With MS-PBEl, we obtain for orthorhombic V3PtN (Pmmm, no. 47) (remark: doubtful: it includes the strain energy of another functional's geometry) a formation energy of -0.74 eV per atom. Calculations on NaLuRuH6 (F-43m) with SevenNet-l3i5+D3(BJ) (machine-learned potential) yield a formation energy of -0.51 eV per atom.